DFT results

AsRhTe(0 0 1) slab [P213], 6.2 Å film by SevenNet-0+D3(BJ) (machine-learned potential) → surface energy σ 1.0 J/m²
Sc4Ge2O [I4/mmm], (100) surface, 10.3 Å film by DFT-HSE06 (remark: doubtful: it includes the strain energy of another functional's geometry) → surface energy σ 1.2 J/m²
AsSc2(10-10) slab [P-62m], 6.3 Å film by MS-PBEl → surface energy σ 1.1 J/m²
Cu2Sb3(10-11) slab [R-3c], 5.6 Å film by DFT-HSE06 (remark: doubtful: it includes the strain energy of another functional's geometry) → surface energy σ 0.3 J/m²
CNbV2(0 1 0) slab [Cmcm], 4.4 Å film by optB88-vdW (remark: doubtful: it includes the strain energy of another functional's geometry) → surface energy σ 2.9 J/m²
F6FrNb(11-20) slab [R-3], 8.1 Å film by TM (remark: doubtful: it includes the strain energy of another functional's geometry) → surface energy σ 0.1 J/m²
InMgNi(0 1 0) slab [Pnma], 4.3 Å film by rev-vdW-DF2 (remark: doubtful: it includes the strain energy of another functional's geometry) → surface energy σ 1.0 J/m²
Co3Cu2Ni(11-20) slab [P-6m2], 6.2 Å film by PET-OMat-S (machine-learned potential) → surface energy σ 2.2 J/m²